{"formula": "Si: the Si(001) surface with 2 Sn and 1 H added, structure ffece4", "xc": "PBEsol", "E_rel (start = 0) [eV]": -0.19}